Simulation summary

Within r2SCAN+rVV10, GdBi17Te17Se18S (P1) (remark: the magnetic order is undecided) is found to have a magnetic moment of 0.1 μB/atom.

Within r2SCAN+rVV10, orthorhombic PdBa$_{2}$HO$_{2}$ (Immm) is found to have a magnetic moment of 0.0 μB/atom.

Mg4TeSe3 (P-3m1) was studied in r2SCAN+rVV10, where its magnetic moment equals 0.0 μB/atom.

Within r2SCAN, monoclinic CoCrSi$_{2}$ (P2$_{1}$) is found to have a magnetic moment of 0.2 μB/atom.

Within r2SCAN, tetragonal V$_{2}$ThAc$_{2}$N$_{6}$ (I4/mmm) (remark: the magnetic order is undecided) is found to have a magnetic moment of 0.0 μB/atom.

kyawthuite (BiSbO4) (C2/c) was studied in HSE06, where its magnetic moment equals 0.0 μB/atom.

rhombohedral SnZnF$_{6}$ (R-3) was studied in r2SCAN+rVV10, where its magnetic moment equals 0.0 μB/atom.

monoclinic Mo$_{5}$Bi$_{14}$O$_{36}$ (C2) was studied in HSE06, where its magnetic moment equals 0.0 μB/atom.

Within r2SCAN+rVV10, tetragonal TiTl$_{4}$O$_{4}$ (P4$_{2}$/n) is found to have a magnetic moment of 0.0 μB/atom.

Within r2SCAN, trigonal Rh$_{6}$Na$_{11}$KF$_{36}$ (P3) (remark: the magnetic order is undecided) is found to have a magnetic moment of 0.0 μB/atom.

Y4As2Te3 (P-3m1) was studied in r2SCAN+rVV10, where its magnetic moment equals 0.0 μB/atom.

Within r2SCANh, triclinic IrIn$_{19}$Bi$_{12}$O$_{48}$ (P-1) is found to have a magnetic moment of 0.0 μB/atom.

Within r2SCAN, orthorhombic NpCu$_{7}$LaBa$_{16}$Te$_{7}$O$_{48}$ (Cmmm) is found to have a magnetic moment of 0.0 μB/atom.

Within r2SCAN, trigonal InMg$_{5}$Sb$_{4}$ (P-3m1) is found to have a magnetic moment of 0.0 μB/atom.

tetragonal AlLa$_{4}$N$_{3}$ (P4mm) was studied in r2SCAN, where its magnetic moment equals 0.0 μB/atom.

rhombohedral Hf$_{6}$BaN$_{9}$ (R-3) was studied in r2SCAN, where its magnetic moment equals 0.0 μB/atom.

Within HSE06, TbTa3O9 (C2/m) (remark: 4f moments left out) is found to have a magnetic moment of 0.0 μB/atom.

Within vdW-DF-cx, tetragonal Au$_{2}$Mo$_{2}$Nb (I4/mmm) is found to have a magnetic moment of 0.0 μB/atom.

Ba24AuZr5O36 (P1) was studied in r2SCAN0 (remark: the magnetic order is undecided), where its magnetic moment equals 0.0 μB/atom.

tetragonal Ru$_{4}$HfGe$_{2}$ (P4$_{2}$/mnm) was studied in r2SCAN, where its magnetic moment equals 0.0 μB/atom.

Within r2SCAN, Bi4Ti12N9 (C2/m) is found to have a magnetic moment of 0.0 μB/atom.

trigonal WO$_{3}$ (P-3c1) was studied in r2SCAN, where its magnetic moment equals 0.0 μB/atom.

Within r2SCAN, double perovskite RuYSr$_{2}$O$_{6}$ is found to have a magnetic moment of 0.0 μB/atom.

BaSr3Ti2O8 (Amm2) was studied in HSE06, where its magnetic moment equals 0.0 μB/atom.

Within r2SCAN, BaCuB2O5 (C2) (remark: the magnetic order is undecided) is found to have a magnetic moment of 0.1 μB/atom.

Within HSE06, monoclinic GaKS$_{2}$ (C2/c) is found to have a magnetic moment of 0.0 μB/atom.

tetragonal Rh$_{8}$CsSi$_{8}$ (P4/m) was studied in r2SCAN, where its magnetic moment equals 0.0 μB/atom.

Within HSEsol, β-SrCN$_{2}$ is found to have a magnetic moment of 0.0 μB/atom.

monoclinic Cs$_{6}$OTe (P2$_{1}$/m) was studied in r2SCAN+rVV10 (remark: the magnetic order is undecided), where its magnetic moment equals 0.1 μB/atom.

Ba2LaReO6 (P-1) was studied in r2SCAN (remark: the magnetic order is undecided), where its magnetic moment equals 0.0 μB/atom.

rhombohedral ScTlO$_{3}$ (R-3) was studied in HSE06, where its magnetic moment equals 0.0 μB/atom.

Ag2InGaTe4 (I-4) was studied in HSE06+D3, where its magnetic moment equals 0.0 μB/atom.